{"formula": "RbFe2Te3", "sg": "Cmcm", "case": "transition: Néel", "xc": "r2SCAN+rVV10 fit to orders, mean field", "molecular-field Néel point (fit to ordered spin states) [K]": 1661}
{"formula": "SrI2·H2O", "sg": "Pnma", "xc": "r2SCAN+rVV10", "volume per atom [Å³/atom]": 22.3}
{"formula": "Ba2Fe2OTe2F2", "sg": "I4/mmm", "xc": "r2SCAN", "mass density [g/cm^3]": 6.00, "ΔE vs. competing phases [meV per atom]": 91, "atomisation energy per atom [eV per atom]": 4.63}
{"formula": "LaTiGe", "sg": "P4/nmm", "xc": "r2SCAN", "largest local moment [μ_B]": 0.89, "magnetization [T]": 0.00, "magnitude of the spin polarization at the Fermi level [%]": 0.0, "energy of the lowest non-ferromagnetic order relative to the ferromagnetic state [meV per magnetic atom]": -30}
{"formula": "Cs2NaScI6", "sg": "Fm-3m", "xc": "r2SCAN+rVV10", "formation energy [eV per atom]": -1.61}
{"formula": "Fe3CoGe4", "sg": "R3", "xc": "r2SCAN", "volume per atom [Å³/atom]": 12.7}
{"formula": "Ga2AlS3Cl3", "sg": "Pc", "xc": "PBE", "volume per atom [Å³/atom]": 28.9}
{"formula": "CaAl2C2", "sg": "P-3m1", "xc": "HSE06", "theoretical smallest direct gap [eV]": 2.77}